Task: estimate the DFT (PBEsol) result for a neutral native Sn interstitial in SnZrGe2O7 [No. 5] (33-atom supercell).
Answer: theoretical widest band gap in the vicinity of the Fermi level 1.730 eV and theoretical ε(lowest unoccupied) − ε(highest occupied) 1.730 eV

Q: What does PBEsol+D3 give for a neutral Sn vacancy (site 1 of 3) in CdSnO2 [P1] (24-atom cell)?
A: The theoretical widest band gap in the vicinity of the Fermi level is 1.266 eV and the theoretical ε(lowest unoccupied) − ε(highest occupied) is 0.000 eV.

Task: estimate the HISS result for a P-on-Se substitution (site 2 of 5) in a sheet of ordered W0.4Mo0.6Se2 (sublattice concentration 1/20).
Answer: theoretical widest band gap in the vicinity of the Fermi level 1.020 eV, theoretical ε(lowest unoccupied) − ε(highest occupied) 0.579 eV and total magnetic moment per cell 1 μB

Task: estimate the r2SCAN+D3(BJ)-ATM result for a neutral H vacancy (site 1 of 2) in AgH2SO5 [P-1] (36-atom cell) (remark: doubtful: the cells may be in different spin or electronic states, so their differences needn't come from the stated change).
Answer: theoretical widest band gap in the vicinity of the Fermi level 3.628 eV

Q: What does PBE0 give for Bi2FeAlO6 [No. 148] (remark: not the ground state)?
A: The theoretical widest band gap in the vicinity of the Fermi level is 3.369 eV, the theoretical ε(lowest unoccupied) − ε(highest occupied) is 3.369 eV and the largest single-site spin moment (m_max) is 4.216 μB.

Q: What does HSE06 hybrid DFT give for a Cu-on-Ca substitution in Ca3PBr3 [No. 221] (16.7% Cu doping)?
A: The theoretical widest band gap in the vicinity of the Fermi level is 2.435 eV, the theoretical ε(lowest unoccupied) − ε(highest occupied) is 0.000 eV, the total magnetic moment per cell is 1 μB and the largest single-site spin moment (m_max) is 0.209 μB.

Q: What does SCAN0 give for MgSnO2 [No. 42]?
A: The theoretical widest band gap in the vicinity of the Fermi level is 4.550 eV and the theoretical ε(lowest unoccupied) − ε(highest occupied) is 4.550 eV.

Task: estimate the HSE06 hybrid DFT result for a neutral Cd-on-Sr antisite in Cs2SrCdCl6 [No. 225] (40-atom supercell).
Answer: theoretical widest band gap in the vicinity of the Fermi level 4.619 eV and theoretical ε(lowest unoccupied) − ε(highest occupied) 4.619 eV

Q: What does PBEsol+SOC give for hafnon (hafnium silicate)?
A: The theoretical widest band gap in the vicinity of the Fermi level is 5.313 eV and the theoretical ε(lowest unoccupied) − ε(highest occupied) is 5.313 eV.
Measurements on HfSiO4 (amorphous) find a band gap of 6.0 eV.

Task: estimate the r2SCAN0 result for RbCl2F [Cm].
Answer: theoretical widest band gap in the vicinity of the Fermi level 5.556 eV and theoretical ε(lowest unoccupied) − ε(highest occupied) 5.556 eV

Q: What does r2SCAN+rVV10 give for PdSnS4 [C2/m]?
A: The theoretical widest band gap in the vicinity of the Fermi level is 0.670 eV and the theoretical ε(lowest unoccupied) − ε(highest occupied) is 0.670 eV.

Q: What does HSE06 hybrid DFT give for a Cd-on-In substitution in weberite-type MgAg2InF7 (sublattice concentration 1/4)?
A: The theoretical widest band gap in the vicinity of the Fermi level is 3.010 eV, the theoretical ε(lowest unoccupied) − ε(highest occupied) is 0.073 eV, the total magnetic moment per cell is 1 μB and the largest single-site spin moment (m_max) is 0.499 μB.